Q: What does r2SCAN give for monoclinic Cd₆SnS₃Se₄ (space group Cm, No. 8)?
A: The minimum first-shell distance around Se is 2.744 angstrom and the longest Se bond length in the first coordination shell is 2.955 angstrom.